First-principles data

- HfTe4 (space group P4/mcc), temperature: 800: Boltzmann equation in the hybrid HSE06 HSE06-BTE average phonon linewidth normalized by frequency at 800 K 3.52 %, off-diagonal share of the lattice thermal conductivity at 800 K in an HSE06 BTE calculation 7.20 %